DFT results

crystal & space group & case & method & density of electronic states g(E) within roughly 0.4 eV on either side of the Fermi level [states/eV per atom] \\
\hline
Ti4CuSi4 & C2/m & neutral Ti vacancy (7-fold site), 27-atom cell & HSE06 & 0.383 \\
ScRhSi₃ & Cmmm & Pt dopant on a Rh site (Pt_Rh), 10% Pt doping & HSE06 & 0.299 \\